First-principles data

## YAl₃N₄ [Cm, #8], interstitial Li atom, ordered alloy
DD-RSH-CAM results
d_NN(Li–N) at q = +1: 2.07 Å